DFT results

The initial uptake of RuO4 with no inhibitor on Si<sub>0.5</sub>Ge<sub>0.5</sub>(100) (2×1) with a single H on each atom of every dimer versus amorphous SiO<sub>2</sub>, 4.1 OH/nm² (precursor pressure at the surface 10 Pa) was studied in transition-state theory on r2SCAN+rVV10 (no better than guessing on published processes) (remark: this method missed its lab check on sticking probabilities; first steps on ideal surfaces, not a film's selectivity; one patch of a glass that a learned potential made; the limits are for a further step that takes 1 s or no time; the slab has a lower form; this approach missed its lab check on selectivity), where its lower bound on the uptake rate ratio of hydrogen-terminated SiGe to SiO<sub>2</sub> at 150 °C (in orders of magnitude) equals 11.2, its lower bound on the uptake rate ratio of hydrogen-terminated SiGe to SiO<sub>2</sub> at 250 °C (in orders of magnitude) equals 9.5, its lower bound on the uptake rate ratio of hydrogen-terminated SiGe to SiO<sub>2</sub> at 350 °C (in orders of magnitude) equals 8.3, its upper bound on log₁₀[r<sub>uptake</sub>(H-terminated SiGe)/r<sub>uptake</sub>(SiO<sub>2</sub>)] at T = 150 °C equals 23.2, its upper bound on log₁₀[r<sub>uptake</sub>(H-terminated SiGe)/r<sub>uptake</sub>(SiO<sub>2</sub>)] at T = 250 °C equals 21.6 and its upper bound on log₁₀[r<sub>uptake</sub>(H-terminated SiGe)/r<sub>uptake</sub>(SiO<sub>2</sub>)] at T = 350 °C equals 20.3.